First-principles data

SrCaRh₄ intermetallic [F4̄3m, #216]; DFT (r2SCAN); mean Bader charge (Sr): 1.27 e; mean Bader charge (Ca): 1.35 e; mean Bader charge (Rh): -0.66 e
Na2CeUTe4 [P2/m]; r²SCAN+rVV10; mean Bader charge (Na): 0.86 e; mean Bader charge (Ce): 1.69 e; mean Bader charge (U): 1.72 e; mean Bader charge (Te): -1.28 e
magnesium ruthenium aluminum phosphide Mg₂Ru₅AlP₂ [P4/mbm, #127]; DFT (r2SCAN); mean Bader charge (Mg): 1.64 e; mean Bader charge (Ru): -0.86 e; mean Bader charge (Al): 1.73 e; mean Bader charge (P): -0.35 e
Sc6NiSb2 [P-62m]; DFT (r2SCAN); mean Bader charge (Sc): 1.28 e; mean Bader charge (Ni): -3.20 e; mean Bader charge (Sb): -2.24 e
HgC₄N₂H₄Cl₂ [C2/m, #12]; r²SCAN+rVV10; mean Bader charge (Hg): 0.98 e; mean Bader charge (C): 0.56 e; mean Bader charge (N): -1.29 e; mean Bader charge (H): 0.14 e; mean Bader charge (Cl): -0.60 e
La3Sc [C2/m]; DFT (r2SCAN); mean Bader charge (La): -0.02 e; mean Bader charge (Sc): 0.07 e
yttrium palladium silicide YPdSi₃ [I4mm, #107]; DFT (r2SCAN); mean Bader charge (Y): 1.76 e; mean Bader charge (Pd): -1.41 e; mean Bader charge (Si): -0.12 e
ZnInGa₅ intermetallic [P4/mmm, #123]; DFT (r2SCAN); mean Bader charge (Zn): 0.09 e; mean Bader charge (In): 0.25 e; mean Bader charge (Ga): -0.07 e
Hf2ZrFe2Pd2As4 [Pm]; DFT (r2SCAN); mean Bader charge (Hf): 1.68 e; mean Bader charge (Zr): 1.58 e; mean Bader charge (Fe): 0.12 e; mean Bader charge (Pd): -0.52 e; mean Bader charge (As): -1.04 e
YRuPdGe2 [I-4m2]; DFT (r2SCAN); mean Bader charge (Y): 1.76 e; mean Bader charge (Ru): -0.56 e; mean Bader charge (Pd): -0.66 e; mean Bader charge (Ge): -0.27 e
C₂₂H₁₆N₂O₁₂ [P1̄, #2]; r²SCAN+rVV10; mean Bader charge (C): 0.56 e; mean Bader charge (H): 0.33 e; mean Bader charge (O): -1.25 e; mean Bader charge (N): -1.36 e
AcThPt₂ intermetallic [R3̄m, #166]; DFT (r2SCAN); mean Bader charge (Ac): 1.66 e; mean Bader charge (Th): 1.89 e; mean Bader charge (Pt): -1.77 e
LaSc(AsO₄)₂ [P3̄m1, #164]; DFT (r2SCAN); mean Bader charge (La): 2.29 e; mean Bader charge (Sc): 2.21 e; mean Bader charge (As): 2.88 e; mean Bader charge (O): -1.28 e
Ba₂MnTe₂F₂ [P4̄m2, #115]; r²SCAN+rVV10; mean Bader charge (Ba): 1.57 e; mean Bader charge (Mn): 0.91 e; mean Bader charge (Te): -1.16 e; mean Bader charge (F): -0.86 e
Fr₂SrP₂O₇ [C2/c, #15]; DFT (r2SCAN); mean Bader charge (Fr): 0.89 e; mean Bader charge (Sr): 1.71 e; mean Bader charge (P): 3.85 e; mean Bader charge (O): -1.60 e
Ti₅Co₄Rh intermetallic [P4/mmm, #123]; DFT (r2SCAN); mean Bader charge (Ti): 1.34 e; mean Bader charge (Co): -1.30 e; mean Bader charge (Rh): -1.50 e
Mg₄Pt₁₅Sn intermetallic [P4/mmm, #123]; DFT (r2SCAN); mean Bader charge (Mg): 1.66 e; mean Bader charge (Pt): -0.53 e; mean Bader charge (Sn): 1.23 e
Fe₃Rh₂Ir₃ intermetallic [Pmmm, #47]; DFT (r2SCAN); mean Bader charge (Fe): 0.73 e; mean Bader charge (Rh): -0.30 e; mean Bader charge (Ir): -0.53 e
Hf₆CuBi₂ intermetallic [P6̄2m, #189]; DFT (r2SCAN); mean Bader charge (Hf): 0.88 e; mean Bader charge (Cu): -1.94 e; mean Bader charge (Bi): -1.68 e
La₃Ge₃Br₂ [C2/m, #12]; r²SCAN+rVV10; mean Bader charge (La): 1.54 e; mean Bader charge (Ge): -1.03 e; mean Bader charge (Br): -0.76 e
IrIn3F [Cmmm]; r²SCAN+rVV10; mean Bader charge (Ir): -1.38 e; mean Bader charge (In): 0.74 e; mean Bader charge (F): -0.84 e
PdCu₃Al₄ intermetallic [P4/mmm, #123]; DFT (r2SCAN); mean Bader charge (Pd): -1.94 e; mean Bader charge (Cu): -1.44 e; mean Bader charge (Al): 1.57 e
CsPdRhF6 [Imma]; DFT (r2SCAN); mean Bader charge (Cs): 0.95 e; mean Bader charge (Pd): 1.33 e; mean Bader charge (Rh): 1.68 e; mean Bader charge (F): -0.66 e
scandium niobium gallium nitride Sc₄Nb₂Ga₃N₃ [C2/c, #15]; DFT (r2SCAN); mean Bader charge (Sc): 1.61 e; mean Bader charge (Nb): 1.18 e; mean Bader charge (Ga): -1.06 e; mean Bader charge (N): -1.88 e